Simulation summary

Calculations on tetragonal Co4Fe7Ni3 (space group P4/mmm, No. 123) (+2% uniaxial deformation along [001]) with PBE yield a density of states N(E) averaged over approximately E_F ± 0.4 eV of 0.945 states/eV per atom, a spin polarization near E_F of -60.48 %, a largest single-site spin moment (m_max) of 2.782 μB, a strain energy E_s of 0.581 meV per atom and a σ (uniaxial, tension positive) of 0.707 GPa. Calculations on hexagonal NbSTe (space group P-6m2, No. 187) (30% unlike-species pairs, P-6m2 ordering) with PBE+D3(BJ) (remark: doubtful) yield a density of states N(E) averaged over approximately E_F ± 0.4 eV of 0.843 states/eV per atom. Calculations on tetragonal Ag3Ba2LaO6 (space group P4/mmm, No. 123) (biaxial ε_∥ = +4.5%, (110) plane) with PBEsol (remark: doubtful) yield a density of states N(E) averaged over approximately E_F ± 0.4 eV of 0.151 states/eV per atom. Calculations on trigonal C7GePb8 (space group P3m1, No. 156) with LDA yield a density of states N(E) averaged over approximately E_F ± 0.4 eV of 0.180 states/eV per atom.